DFT results

Calculations on Zr2SbP [P6_3/mmc] with r²SCAN yield a formation energy of -1.3 eV per atom.
With r²SCAN, we obtain for LuSBr [R-3m] a formation energy of -2.1 eV per atom.
Calculations on Sb(NH2)Se [Immm] with r²SCAN+rVV10 yield a formation energy of -0.2 eV per atom.
With r²SCAN+rVV10, we obtain for MnSe [P4/nmm] a formation energy of -0.9 eV per atom. Measurements on MnSe (cubic, Fm-3m) find a formation enthalpy of -149 kJ/mol (298 K).
Calculations on RbCu3Se2 [P-3m1] with HSE yield a formation energy of -0.6 eV per atom.
Calculations on orthorhombic ZnGeN2 [Pna21] with r²SCAN yield a formation energy of -0.3 eV per atom.
With r²SCAN+rVV10, we obtain for molybdenum trioxide [C2] a formation energy of -2.1 eV per atom. When MoO3 (orthorhombic, Pnma) is measured, the formation enthalpy is -745 kJ/mol, or -1.93 eV/atom (298 K).
With r²SCAN+rVV10, we obtain for AgSbI4 [C2/c] a formation energy of -0.3 eV per atom.
Calculations on Ta2WCN2 [P3m1] with r²SCAN yield a formation energy of -0.9 eV per atom.
Calculations on RhPt2Bi3 [P3m1] with r²SCAN+D4 yield a formation energy of 0.0 eV per atom.
With GGA-PBE, we obtain for Cu3Au-type Mn3Pt a formation energy of -0.2 eV per atom.
Calculations on RbHgAuSe2 [Cmme] with r²SCAN+rVV10 yield a formation energy of -0.6 eV per atom.
Calculations on GaPO4 [Cc] with r²SCAN yield a formation energy of -2.3 eV per atom. When GaPO4 (trigonal, P3121) is measured, the formation enthalpy is -1413 kJ/mol, or -2.441 eV/atom.
Calculations on HfGa2-type TiAl2 with r²SCAN yield a formation energy of -0.5 eV per atom.
Calculations on TaNbSe2Cl2 [Pmn2_1] with optB86b-vdW yield a formation energy of -1.1 eV per atom.
Calculations on SrRu2Si2 [I4/mmm] with r²SCAN yield a formation energy of -0.7 eV per atom.